DFT results

[HSE06 + SOC] interface of Si with Si0.46875Ge0.40625Sn0.125 grown on Ge0.99Sn0.01(001): electron barrier from the first layer into the second = 0.631 eV, hole barrier from the first layer into the second = -0.290 eV, calculated first layer's gap = 0.442 eV, calculated second layer's gap = 0.783 eV
[HSE06 + SOC] InP/Al0.0625Ga0.9375As0.5Sb0.5 on InP(001): electron barrier from the first layer into the second = 0.223 eV, hole barrier from the first layer into the second = -0.783 eV, calculated first layer's gap = 1.38 eV, calculated second layer's gap = 0.824 eV
[HSE06 + SOC] interface of In0.375Al0.625As0.875Sb0.125 with Ga0.5625In0.4375Sb grown on InAs(110): electron barrier from the first layer into the second = 0.358 eV, hole barrier from the first layer into the second = -0.858 eV, calculated first layer's gap = 0.822 eV
[HSE06 + SOC] interface of Ge0.1875Si0.8125 with Ge0.28125Si0.71875 grown on Si0.75Ge0.25(001): electron barrier from the first layer into the second = 0.0840 eV, hole barrier from the first layer into the second = -0.0751 eV, calculated first layer's gap = 1.01 eV, calculated second layer's gap = 1.02 eV
[HSE06 + SOC] interface of In0.375Ga0.625As0.875Sb0.125 with In0.0625Al0.6875Ga0.25As0.5625Sb0.4375 grown on InP(001): electron barrier from the first layer into the second = 0.938 eV, hole barrier from the first layer into the second = 0.102 eV, calculated first layer's gap = 0.502 eV, calculated second layer's gap = 1.54 eV
[HSE06 + SOC] interface of Ge0.78125Si0.21875 with Sn0.0625Si0.9375 grown on Si(001): electron barrier from the first layer into the second = -0.311 eV, hole barrier from the first layer into the second = 0.567 eV, calculated first layer's gap = 0.590 eV, calculated second layer's gap = 0.846 eV
[HSE06 + SOC] Al0.625Ga0.375N/GaN on GaN(10−10): electron barrier from the first layer into the second = -0.621 eV, calculated first layer's gap = 4.29 eV, calculated second layer's gap = 3.22 eV
[HSE06 + SOC] interface of Ga0.875In0.125As with AlP grown on GaAs0.3125P0.6875(001): electron barrier from the first layer into the second = -0.291 eV, hole barrier from the first layer into the second = 1.28 eV, calculated first layer's gap = 1.19 eV, calculated second layer's gap = 2.18 eV
[HSE06 + SOC] interface of In0.6875Ga0.3125As0.5625P0.4375 with InP grown on InP(001): electron barrier from the first layer into the second = 0.201 eV, hole barrier from the first layer into the second = 0.298 eV, calculated first layer's gap = 0.884 eV, calculated second layer's gap = 1.38 eV
[HSE06 + SOC] interface of In0.125Ga0.875As0.4375Sb0.5625 with AlAs grown on In0.25Al0.75As(001): electron barrier from the first layer into the second = 0.0486 eV, hole barrier from the first layer into the second = 1.15 eV, calculated first layer's gap = 0.628 eV, calculated second layer's gap = 1.82 eV
[HSE06 + SOC] interface of Ga0.8125In0.1875Sb with AlSb0.5As0.5 grown on GaSb(001): electron barrier from the first layer into the second = 0.209 eV, hole barrier from the first layer into the second = 0.686 eV, calculated first layer's gap = 0.425 eV, calculated second layer's gap = 1.32 eV
[HSE06 + SOC] interface of In0.3125Ga0.6875As0.75Sb0.25 with Al0.75Ga0.25As0.5625Sb0.4375 grown on InP(001): electron barrier from the first layer into the second = 0.783 eV, hole barrier from the first layer into the second = 0.266 eV, calculated second layer's gap = 1.54 eV